Task: estimate the ωB97X-D3(BJ) result for gaseous MoSF3⁺ (singlet, cation of: trifluorosulfidomolybdenum).
Answer: energy of zero-point vibrations 0.261 eV, lowest harmonic vibrational wavenumber 187 cm⁻¹ and ω_max (harmonic) 816 cm⁻¹

Task: estimate the ωB97X-D3(BJ) result for gaseous CdMe2 (name: dimethylcadmium).
Answer: energy of zero-point vibrations 1.922 eV

Task: estimate the ωB97X-D3(BJ) result for gaseous FeH(CO)2⁻ (triplet, anion of: dicarbonylhydridoiron).
Answer: energy of zero-point vibrations 0.527 eV, lowest harmonic vibrational wavenumber 74 cm⁻¹ and ω_max (harmonic) 1984 cm⁻¹

Q: What does ωB97X-D3(BJ) give for gaseous CF3OCHF2⁺ (doublet, cation of: difluoromethyl trifluoromethyl ether) (remark: the ion is at best metastable)?
A: The energy of zero-point vibrations is 1.044 eV.

Q: What does ωB97X-D3(BJ) give for gaseous SnClBr3⁻ (doublet, anion of: tribromochlorotin)?
A: The energy of zero-point vibrations is 0.076 eV, the lowest harmonic vibrational wavenumber is 21 cm⁻¹ and the ω_max (harmonic) is 328 cm⁻¹.

Q: What does ωB97X-D3(BJ) give for gaseous InEtCl2 (name: dichloro(ethyl)indium)?
A: The energy of zero-point vibrations is 1.837 eV.

Task: estimate the ωB97X-D3(BJ) result for gaseous Al(dmae) (name: (2-dimethylaminoethoxo)aluminium).
Answer: energy of zero-point vibrations 3.978 eV

Task: estimate the ωB97X-D3(BJ) result for gaseous ZrCl3(NSi2H6) (name: trichloro(disilylamido)zirconium).
Answer: energy of zero-point vibrations 1.679 eV

Task: estimate the ωB97X-D3(BJ) result for gaseous HCN⁺ (doublet, cation of: hydrogen cyanide).
Answer: energy of zero-point vibrations 0.405 eV

Q: What does ωB97X-D3(BJ) give for gaseous Ni(CO)3(NH3) (name: amminetricarbonylnickel)?
A: The energy of zero-point vibrations is 1.696 eV.

Q: What does ωB97X-D3(BJ) give for gaseous ZrI3 (name: zirconium triiodide)?
A: The energy of zero-point vibrations is 0.054 eV.

Task: estimate the ωB97X-D3(BJ) result for gaseous Sb(SH)2 (name: bis(sulfanyl)antimony).
Answer: energy of zero-point vibrations 0.506 eV, lowest harmonic vibrational wavenumber 116 cm⁻¹ and ω_max (harmonic) 2750 cm⁻¹

Q: What does ωB97X-D3(BJ) give for gaseous Au(C2H4)⁻ (singlet, in loosely held pieces, anion of: (ethylene)gold)?
A: The energy of zero-point vibrations is 1.396 eV, the lowest harmonic vibrational wavenumber is 46 cm⁻¹ and the ω_max (harmonic) is 3229 cm⁻¹.

Q: What does ωB97X-D3(BJ) give for gaseous GeH3Me⁺ (doublet, in loosely held pieces, cation of: methylgermane)?
A: The energy of zero-point vibrations is 1.550 eV, the lowest harmonic vibrational wavenumber is 112 cm⁻¹ and the ω_max (harmonic) is 4057 cm⁻¹.

Task: estimate the ωB97X-D3(BJ) result for gaseous Nb(SH)4 (name: tetrakis(sulfanyl)niobium).
Answer: energy of zero-point vibrations 1.001 eV

Q: What does ωB97X-D3(BJ) give for gaseous SiMe3(NEtMe) (name: (ethylmethylamino)trimethylsilane)?
A: The energy of zero-point vibrations is 6.077 eV.